Simulation summary

[LDA] MgGeO3 ilmenite, point defect Au_Ge, 1 out of 14: total spin magnetic moment of the cell = 0.999 μB, largest atomic spin magnetic moment = 0.366 μB
[r2SCAN+rVV10] Mg2PN3 (space group Cmc2_1, no. 36), point defect Nb_Mg, 1 out of 12: total spin magnetic moment of the cell = 3 μB, largest atomic spin magnetic moment = 1.411 μB
[BEEF-vdW] CdSnGe2O7 (space group Imma), Ag substituting for Cd, 1 in 4: total spin magnetic moment of the cell = 1 μB, largest atomic spin magnetic moment = 0.397 μB
[r2SCAN] Al2ZnO4 spinel (space group Fd-3m, no. 227), point defect Pt_Zn, 1 out of 4: total spin magnetic moment of the cell = 2 μB
[r2SCAN] RuSr3NaO6 (space group R-3c, no. 167), point defect V_Na×, 44-site supercell (remark: not the ground state; doubtful: two programs disagree under PBEsol): total spin magnetic moment of the cell = 11 μB
[HSE06] Sn2PtIrMg4 (space group P-6m2, no. 187), point defect Mn_Ir, 1 out of 4 (remark: doubtful): total spin magnetic moment of the cell = 3.512 μB
[r2SCAN+rVV10] AlCsH2 (space group Cmcm, no. 63), point defect V_H×, 64-site supercell: total spin magnetic moment of the cell = 1 μB, largest atomic spin magnetic moment = 0.044 μB
[HSEsol] ZrV2SnSe8 (space group P2/m), Hf substituting for V (site 1 of 2), 1 in 4: total spin magnetic moment of the cell = 3.361 μB, largest atomic spin magnetic moment = 1.876 μB
[r2SCAN] BSe, point defect C_B in a sheet, 1 out of 32 (remark: doubtful: the moment doesn't fit the electron count, so bands are partly filled on this k-mesh): total spin magnetic moment of the cell = 0.500 μB, largest atomic spin magnetic moment = 0.095 μB
[DD-PBE0] bixbyite Gd2O3, point defect Hf_Gd (site 1 of 2), 1 out of 16 (remark: doubtful): total spin magnetic moment of the cell = 104.2 μB, largest atomic spin magnetic moment = 6.831 μB
[r2SCAN] AlY3O (space group R-3m, no. 166), point defect Fe_Al, 1 out of 7 (remark: doubtful): total spin magnetic moment of the cell = 1.386 μB
[r2SCAN] Al5In2As7 (space group Cm, no. 8), point defect In_As× (site 7 of 7), 42-site supercell: total spin magnetic moment of the cell = 2 μB, largest atomic spin magnetic moment = 0.243 μB
[N12] BiLuSr2O6 (space group R-3, no. 148), point defect Sn_Bi, 1 out of 4: total spin magnetic moment of the cell = 1 μB, largest atomic spin magnetic moment = 0.105 μB
[SOGGA] CoYF5 (space group C2/c, no. 15), point defect Co_Y×, 28-site supercell: total spin magnetic moment of the cell = 16 μB, largest atomic spin magnetic moment = 2.854 μB
[PBEsol] Ga2In3N5 (space group R3m, no. 160), point defect S_N (site 3 of 5), doped with 20% sulfur (remark: doubtful): total spin magnetic moment of the cell = 0.281 μB, largest atomic spin magnetic moment = 0.064 μB
[LDA] chalcopyrite AlCuS2 (space group I-42d, no. 122), point defect Hg_Cu, doped with 6.25% mercury (remark: doubtful: the moment doesn't fit the electron count, so bands are partly filled on this k-mesh): total spin magnetic moment of the cell = 0.745 μB, largest atomic spin magnetic moment = 0.184 μB
[MS-B86bl] MgGaSnN3 (space group Cc), neutral Mg-on-Sn antisite, 36-atom cell (remark: doubtful: the moment doesn't fit the electron count, so bands are partly filled on this k-mesh): total spin magnetic moment of the cell = 1.887 μB, largest atomic spin magnetic moment = 0.470 μB
[TASK] IrNbBa2O6 (space group Fm-3m, no. 225), point defect K_Ba, 1 out of 8 (remark: doubtful): total spin magnetic moment of the cell = 0.327 μB, largest atomic spin magnetic moment = 0.054 μB
[r2SCAN] RbCl2F (space group P4/mmm), neutral Li interstitial, 32-atom cell: total spin magnetic moment of the cell = 1 μB, largest atomic spin magnetic moment = 0.406 μB
[optB88-vdW] Ba2LaTaO6 (space group R-3), P substituting for O, 1 in 18 (remark: doubtful: the moment doesn't fit the electron count, so bands are partly filled on this k-mesh): total spin magnetic moment of the cell = 0.604 μB, largest atomic spin magnetic moment = 0.405 μB
[LDA] Na2H4AlO4Cl (space group P4/nmm, no. 129), point defect V_Al×, 48-site supercell: total spin magnetic moment of the cell = 1 μB, largest atomic spin magnetic moment = 0.495 μB
[PBEsol] SrPS3 (space group P2_1/c, no. 14), point defect Sb_S (site 1 of 3), 1 out of 24: total spin magnetic moment of the cell = 1 μB, largest atomic spin magnetic moment = 0.252 μB
[PBEsol] cubic KTaO3 (space group Pm-3m), Ti-for-K substitution, 1 in every 8 substituted (remark: doubtful: the moment doesn't fit the electron count, so bands are partly filled on this k-mesh): total spin magnetic moment of the cell = 1.897 μB, largest atomic spin magnetic moment = 1.222 μB
[PBEsol] BiTeO4 (space group P1, no. 1), point defect Pb_Bi (site 3 of 3), 1 out of 8 (remark: doubtful): total spin magnetic moment of the cell = 0.333 μB, largest atomic spin magnetic moment = 0.056 μB
[r2SCAN] In3Al2NP4 (space group Cm), neutral In vacancy (next to 4 P), 30-atom cell: total spin magnetic moment of the cell = 1 μB, largest atomic spin magnetic moment = 0.307 μB
[r2SCAN+rVV10] zircon (ZrSiO4), point defect Ga_Zr, 1 out of 6 (remark: doubtful: the moment doesn't fit the electron count, so bands are partly filled on this k-mesh): total spin magnetic moment of the cell = 0.768 μB, largest atomic spin magnetic moment = 0.059 μB
[r2SCAN+rVV10] ReZnBa2O6 (space group Fm-3m, no. 225), point defect V_Ba×, 40-site supercell: total spin magnetic moment of the cell = 1.983 μB, largest atomic spin magnetic moment = 0.274 μB
[r2SCAN+D3(BJ)] BiBr (space group P-1), Ge substituting for Bi (site 3 of 4), 1 in 16: total spin magnetic moment of the cell = 1 μB, largest atomic spin magnetic moment = 0.314 μB
[MS1] InNi3 (space group P6_3/mmc, no. 194), point defect Pd_Ni, 1 out of 18 (remark: doubtful): total spin magnetic moment of the cell = 7.783 μB
[r2SCAN] melilite-type ZnSr2Ge2OS6, point defect Bi_S (next to 1 Ge), 1 out of 12: total spin magnetic moment of the cell = 1 μB, largest atomic spin magnetic moment = 0.371 μB
[PBEsol] GaCd2LiS4 (space group I-42m, no. 121), point defect V_Ga×, 32-site supercell (remark: doubtful: the moment doesn't fit the electron count, so bands are partly filled on this k-mesh): total spin magnetic moment of the cell = 2.295 μB, largest atomic spin magnetic moment = 0.269 μB
[HSE06] Ba2LuIrO6 (space group Fm-3m), neutral O vacancy, 30-atom cell: total spin magnetic moment of the cell = 6 μB, largest atomic spin magnetic moment = 1.269 μB